When (In, Ta) co-doped TiO2 in the α-PbO2 structure (1 In and 1 Ta on Ti sites per 16 f.u.) (lowest-energy config. found, stress σ = 0) is calculated with DFT-LDA (remark: the same calculation in r2SCAN+rVV10 missed its lab check; the rutile cell can't hold a distortion that may lower it; these methods wrongly put other TiO2 phases below rutile; the α-PbO2-type cell's phonons weren't tested), the energy difference ΔE relative to the rutile structure is -37.1 meV per formula unit.

We ran HSE06 on r2SCAN+rVV10 geometries on anatase-type TiO2 doped with 1 Ti-site P and 1 O-site N per 16 formula units (lowest-energy config. found, stress σ = 0) (remark: the same calculation in r2SCAN+rVV10 missed its lab check; the rutile cell is partly reconstructed; the rutile cell can't hold a distortion that may lower it; these methods wrongly put other TiO2 phases below rutile) and found that its energy difference ΔE relative to the rutile structure is -89.8 meV per formula unit.

We ran r2SCAN+rVV10 on anatase-type TiO2 doped with 1 Ti-site Sc and 1 O-site Cl per 16 formula units (lowest-energy config. found, stress σ = 0) (remark: this method missed its lab check; the rutile cell can't hold a distortion that may lower it; these methods wrongly put other TiO2 phases below rutile) and found that its energy difference ΔE relative to the rutile structure is 29.4 meV per formula unit.

We ran HSE06 on r2SCAN+rVV10 geometries on an anatase TiO2 supercell of 16 formula units with 1 In and 1 V substituting for Ti (lowest-energy config. found, stress σ = 0) (remark: the same calculation in r2SCAN+rVV10 missed its lab check; these methods wrongly put other TiO2 phases below rutile) and found that its energy difference ΔE relative to the rutile structure is -72.4 meV per formula unit.